First-principles data

crystal, symmetry, system, method, "distance from Ti to its nearest atom (in the bulk, charge 0) [Å]", "Löwdin charge of Ti (in the bulk, charge 0) [e]", "Hirshfeld moment of Ti (in the bulk, charge 0) [μB]", "relaxation volume (in the bulk, charge 0) [Å³]"
GaAs, F-43m, "Ti on Ga's site at the As core of the 30° Shockley partial, Burgers vector 1/6⟨112⟩, line along ⟨110⟩, glide plane (111), core structure: glide set, with its core atoms paired along the line, one defect per 16.0 Å of line", DFT-r2SCAN, 2.51, 0.92, 0.88, 5.9